4-atom Bi nucleus on H-terminated Si(111) (1 H per top Si), putative global minimum, unreacted with the surface
functional: rev-vdW-DF2
remark: the same calculation in r2SCAN+rVV10 missed its lab check
average energy per atom needed to remove all atoms of the cluster from the surface to vacuum as free atoms: 2.35 eV
splitting energy into 2-atom + 2-atom adsorbed clusters: 2.96 eV

rutile SnO2 [P42/mnm], C on Sn's site, neutral, C relaxed off the site, like an interstitial beside a vacancy, 1e20 defects/cm³, averaged over directions
functional: r2SCAN + T-matrix and Boltzmann transport
remark: this method missed its lab check
κ<sub>lat</sub> at 300 K with the defects modeled as pure mass disorder: 39.9 W m-1 K-1
κ<sub>L</sub> (300 K, defect IFC perturbation only): 23.4 W m-1 K-1

bare α-quartz SiO2(0001), closed by siloxane bridges, band of the Hf-N stretch of N bonded to two C and Hf (mixed with the torsion of CH3 bonded to C; one mode per cell) at the reacting site after the step Hf(NEtMe)4 → Hf(NEtMe)3* + NEtMe*, in-plane cell area of 1.4 nm²
functional: r2SCAN+rVV10
remark: the product may have lower forms
⟨d⟩ of the stretching bonds: 2.053 angstrom
Cartesian IFC between the bonded atoms in the bond direction: 16.8 eV/Å²
assigned motion's contribution to the vibrational band: 28 %

RuCpEt(CO)2 adsorbed on Ru(0001), with a quarter layer of O in hcp hollows (2×2), molecular adsorption, coverage 0.99 nm⁻²
functional: rev-vdW-DF2
remark: at best metastable, as a reacted form is lower in r2SCAN+rVV10
shortest bond length between an C atom of the adsorbate and an Ru atom of the surface: 2.17 angstrom